{"compound": "Sr2Au2PAs", "space_group": "P-6m2", "system": "neutral Au vacancy (next to 3 As), 24-atom cell", "method": "r2SCAN", "remark": "doubtful", "net magnetic moment of the simulation cell (spin only) [μ_B]": 0.257, "largest single-site spin moment (m_max) [μ_B]": 0.029}
{"compound": "LiCl", "space_group": "F-43m", "system": "neutral Cl vacancy, 54-atom cell", "method": "r2SCAN+D3(BJ)", "net magnetic moment of the simulation cell (spin only) [μ_B]": 1, "largest single-site spin moment (m_max) [μ_B]": 0.040}
{"compound": "HfLi2TeO6", "space_group": "R3", "system": "neutral missing Hf atom (v_{Hf}), 70-atom cell", "method": "r2SCAN", "net magnetic moment of the simulation cell (spin only) [μ_B]": 4, "largest single-site spin moment (m_max) [μ_B]": 0.738}
{"compound": "CaAl2O4", "space_group": "P21/m", "system": "Rh substituting for Ca, 1 in 4", "method": "AM05", "net magnetic moment of the simulation cell (spin only) [μ_B]": 3, "largest single-site spin moment (m_max) [μ_B]": 2.237}
{"compound": "Al4Ga3BN8", "space_group": "Cm", "system": "substitutional Sn impurity at the Ga site (Sn_{Ga}) (site 2 of 2), 1 in 12", "method": "PBEsol", "net magnetic moment of the simulation cell (spin only) [μ_B]": 0.926, "largest single-site spin moment (m_max) [μ_B]": 0.106}
{"compound": "ScAlN2", "space_group": "Pmc21", "system": "neutral Al interstitial, 32-atom cell", "method": "LDA", "remark": "doubtful", "net magnetic moment of the simulation cell (spin only) [μ_B]": 0.004, "largest single-site spin moment (m_max) [μ_B]": 0.000}
{"compound": "ZrTeHI", "system": "Sb substituting for Te in a sheet, 1 in 9", "method": "r2SCAN", "net magnetic moment of the simulation cell (spin only) [μ_B]": 1, "largest single-site spin moment (m_max) [μ_B]": 0.296}
{"compound": "Al2SiS", "space_group": "I-42d", "system": "substitutional Ni impurity at the Al site (Ni_{Al}), 1 in 32", "method": "optB88-vdW", "net magnetic moment of the simulation cell (spin only) [μ_B]": 1, "largest single-site spin moment (m_max) [μ_B]": 0.516}
{"compound": "PtOF2", "system": "Se substituting for F (2-fold site) in a sheet, 1 in 16", "method": "r2SCAN", "net magnetic moment of the simulation cell (spin only) [μ_B]": 1, "largest single-site spin moment (m_max) [μ_B]": 0.532}
{"compound": "BiAgLi2Cl6", "space_group": "R3", "system": "substitutional Ti impurity at the Bi site (Ti_{Bi}), 1 in 4", "method": "r2SCAN+rVV10", "net magnetic moment of the simulation cell (spin only) [μ_B]": 1, "largest single-site spin moment (m_max) [μ_B]": 0.885}
{"compound": "NaHSe", "space_group": "Ama2", "system": "As substituting for Se, 1 in 16", "method": "PBEsol", "net magnetic moment of the simulation cell (spin only) [μ_B]": 1}
{"compound": "Cs3KCl4", "space_group": "Cmmm", "system": "neutral K vacancy, 32-atom cell", "method": "r2SCAN", "net magnetic moment of the simulation cell (spin only) [μ_B]": 0.994, "largest single-site spin moment (m_max) [μ_B]": 0.113}
{"compound": "In6Se5S", "space_group": "P3m1", "system": "P substituting for S, 1 in 4", "method": "MS1", "net magnetic moment of the simulation cell (spin only) [μ_B]": 1, "largest single-site spin moment (m_max) [μ_B]": 0.198}
{"compound": "Ti2HfBa3O9", "space_group": "P-3m1", "system": "substitutional Sb impurity at the Ti site (Sb_{Ti}), 1 in 6", "method": "r2SCAN", "net magnetic moment of the simulation cell (spin only) [μ_B]": 1, "largest single-site spin moment (m_max) [μ_B]": 0.184}
{"compound": "cubic double perovskite strontium aluminum niobate", "system": "substitutional Ru impurity at the Al site (Ru_{Al}), 1 in 4", "method": "TM", "net magnetic moment of the simulation cell (spin only) [μ_B]": 0.999, "largest single-site spin moment (m_max) [μ_B]": 0.768}
{"compound": "MgCd2S2Se", "space_group": "Imm2", "system": "As substituting for Se, 1 in 5", "method": "LDA", "net magnetic moment of the simulation cell (spin only) [μ_B]": 0.995, "largest single-site spin moment (m_max) [μ_B]": 0.232}
{"compound": "InGaZnO4", "space_group": "R3m", "system": "Cd substituting for In, 1 in 4", "method": "r2SCAN+rVV10", "net magnetic moment of the simulation cell (spin only) [μ_B]": 1, "largest single-site spin moment (m_max) [μ_B]": 0.151}
{"compound": "UO2", "space_group": "Fm-3m", "system": "neutral O interstitial, 24-atom cell", "method": "LDA+U", "net magnetic moment of the simulation cell (spin only) [μ_B]": 14, "largest single-site spin moment (m_max) [μ_B]": 1.844}
{"compound": "palmierite-type barium orthovanadate", "system": "substitutional Ti impurity at the vanadium site (Ti_{V}), 1 in 4", "method": "HSE06", "net magnetic moment of the simulation cell (spin only) [μ_B]": 1, "largest single-site spin moment (m_max) [μ_B]": 0.302}
{"compound": "ordered In0.75Al0.25N", "space_group": "Pmm2", "system": "neutral missing Al atom (v_{Al}), 32-atom cell", "method": "PBEsol", "net magnetic moment of the simulation cell (spin only) [μ_B]": 3, "largest single-site spin moment (m_max) [μ_B]": 0.518}
{"compound": "SbTe", "space_group": "P-3m1", "system": "substitutional Pd impurity at the Sb site (Pd_{Sb}) (site 2 of 3), 1 in 24", "method": "B3PW91", "remark": "doubtful: the moment doesn't fit the electron count, so bands are partly filled on this k-mesh", "net magnetic moment of the simulation cell (spin only) [μ_B]": 2.5, "largest single-site spin moment (m_max) [μ_B]": 0.633}
{"compound": "CsTlBr2", "space_group": "R-3m", "system": "neutral Cs vacancy, 28-atom cell", "method": "HSE06", "net magnetic moment of the simulation cell (spin only) [μ_B]": 1, "largest single-site spin moment (m_max) [μ_B]": 0.065}
{"compound": "Pd2CrO6", "system": "neutral missing O atom (v_{O}) (next to 1 Cr and 2 Pd) in a sheet, 27-atom cell", "method": "HSEsol", "net magnetic moment of the simulation cell (spin only) [μ_B]": 6, "largest single-site spin moment (m_max) [μ_B]": 2.114}
{"compound": "CrZrBa2O6", "space_group": "I4/mmm", "system": "neutral interstitial Cr (Cr_{i}), 30-atom cell", "method": "HSE06", "net magnetic moment of the simulation cell (spin only) [μ_B]": 12, "largest single-site spin moment (m_max) [μ_B]": 3.053}